DFT results

At the r2SCAN+rVV10 level, Mg2SBr2 (P-3m1, #164) shows a calculated smallest direct gap of 4.90 eV.
According to HSE06, NaCaMgFeSi4O12 (C2, #5) has a calculated smallest direct gap of 4.29 eV.
At the r2SCAN+rVV10 level, InHCl4 (C2/c, #15) shows a calculated smallest direct gap of 4.31 eV.
At the r2SCAN level, Ag2AuAlF6 (C2/m, #12) shows a calculated smallest direct gap of 1.87 eV and a calculated band gap with SOC of 1.78 eV.